Ta5Fe4Cu (space group P4/mmm, #123), same cell size and shape as Hf5Fe4Cu / DFT-HSE06 / net magnetic moment: 0.55 μB/atom
LaMnSiN (space group P4/nmm, #129), under uniaxial strain of -2.4% in the [001] direction / DFT-r2SCAN / net magnetic moment: 0.52 μB/atom